DFT results

crystal, system, method, remark, q_Bader of the reacting O atom at the transition state [e], q_Bader of the reacting Si atom at the transition state [e], q_Bader of the reacting Al atom at the transition state [e], q_Bader of the reacting C atom at the transition state [e]
amorphous SiO2 surface bearing 4.1 OH groups per nm², "reaction O-[C3H9Si]* + AlMe2(OiPr) → O-AlMe(OiPr)* + [C3H9Si]Me (AlMe2(OiPr) = isopropoxodimethylaluminium) at a full inhibitor layer of (dimethylamino)trimethylsilane (bound by SiMe3(NMe2) + H* → SiC3H9* + C2H7N; 2.8 per nm²), 1.45 nm² surface unit cell", r2SCAN+rVV10, one patch of a glass that a learned potential made; the slab has a lower form, -1.70, 2.85, 2.48, -0.71